Simulation summary

Crystal; System; Theory; Remark; Number of mobile carriers per dopant in the bands of the host
Bi-doped 4H-SiC (P6₃mc, 0.781% of Si sites substituted, 3.8×10²⁰ cm⁻³); dopants: neutral and periodic, site: quasi-cubic, neighbors: 4 C, lattice: undoped r2SCAN, site symmetry: 3m, SOC: off; r²SCAN; "not checked against measurements; another form is close in energy, and other methods may prefer it; one dopant per cell can't show mixed charge states"; 0.00
GaN:Pb (P63mc, [Pb] = 1.2×10²¹ cm⁻³, 2.78% of Ga sites); neutral dopants arranged periodically, fixed undoped r2SCAN cell, without spin-orbit interaction; LAK on r2SCAN geometries; "not checked against measurements; one dopant per cell can't show mixed charge states"; 0.00